When BaGa3Zn (space group I-4m2, No. 119) is calculated with GGA-PBEsol, the elastic stiffness coefficient c33 is 88.17 GPa, the elastic stiffness coefficient c44 is 45.39 GPa, the direction-averaged Drude plasma frequency is 5.032 eV, the unscreened plasma energy in the basal plane is 5.230 eV, the Drude plasma frequency for light polarized along c is 4.613 eV and the directionally averaged resistivity–mean free path product is 15.60 10⁻¹⁶ Ω m².